rVV10 run on trigonal Se6SnTi2 (space group #164) finished: D(E) averaged from about 0.2 eV below to about 0.2 eV above EF = 0.271 states/eV per atom, G_VRH = 19.60 GPa, E_Hill = 50.01 GPa, elastic tensor component C11 = 103.8 GPa, elastic tensor component C12 = 27.46 GPa, elastic tensor component C13 = 17.22 GPa
DFT-r2SCAN run on tetragonal CuTiZr4 (space group #123) finished: D(E) averaged from about 0.2 eV below to about 0.2 eV above EF = 1.167 states/eV per atom, direction-averaged ωp = 3.687 eV, intraband plasma frequency ωp (E ∥ ab) = 3.986 eV, c-axis unscreened plasma energy = 3.004 eV, ρ0λ averaged over transport directions = 11.55 10⁻¹⁶ Ω m², product of resistivity and electron mean free path in the ab plane = 9.666 10⁻¹⁶ Ω m²
DFT-r2SCAN run on tetragonal Cu2NiSi (space group #139) finished: D(E) averaged from about 0.2 eV below to about 0.2 eV above EF = 0.345 states/eV per atom, mean magnitude of the group velocity on the Fermi surface = 6.735 10⁵ m/s
DFT (LDA) run on LaFe2Ga2 (space group I4/mmm) finished: D(E) averaged from about 0.2 eV below to about 0.2 eV above EF = 0.846 states/eV per atom, spin polarization near the Fermi level = -21.83 %, maximum local spin moment = 1.951 μ_B
DFT-PBEsol run on MgNiTh2N4 (space group Pmm2) finished: D(E) averaged from about 0.2 eV below to about 0.2 eV above EF = 0.254 states/eV per atom, G_VRH = 33.70 GPa, E_Hill = 91.79 GPa, Hill-averaged Poisson ratio = 0.362, polycrystalline longitudinal elastic wave velocity vl = 4.267 km s⁻¹, S-wave velocity of the polycrystalline material = 1.984 km s⁻¹
HISS run on ZrRhAl2 (space group P4/mmm) finished: D(E) averaged from about 0.2 eV below to about 0.2 eV above EF = 0.473 states/eV per atom, mean magnitude of the group velocity on the Fermi surface = 5.552 10⁵ m/s
PBEsol+SOC run on orthorhombic NbTaTi (space group #74) finished: D(E) averaged from about 0.2 eV below to about 0.2 eV above EF = 1.345 states/eV per atom
TPSS run on orthorhombic HfTa2W3 (space group #38) finished: D(E) averaged from about 0.2 eV below to about 0.2 eV above EF = 0.882 states/eV per atom